the protolysis of Rh(C4H6)Cp with HBr in the gas phase, yielding Rh(CH<sub>2</sub>CHCHCH<sub>2</sub>)Br + CpH was studied in ωB97X-D3(BJ), where its d(Rh–Br) of the new bond in the first product equals 2.37 angstrom, its Mayer bond order between the newly bonded Rh and Br atoms in the first product equals 0.86, its Hirshfeld charge of Rh in the first product equals 0.31 e, its newly formed H–C bond distance in product 2 equals 1.11 angstrom and its H–C Mayer bond order in the second product (new bond) equals 0.92.